Calculated properties

B1 germanium carbide by PBEsol => average DOS within approximately ±0.2 eV of the Fermi level 0.423 states/eV per atom, mean Fermi velocity ⟨v_F⟩ 6.998 10⁵ m/s